Formula  Space group  System  Functional  Longest In bond length in the first coordination shell [Å]  Strain perpendicular to the (001) plane [%]
Bi₂YInO₆ (bismuth yttrium indium oxide)  Pc  -1.2% (001) biaxial strain  r2SCAN meta-GGA  2.321  1.613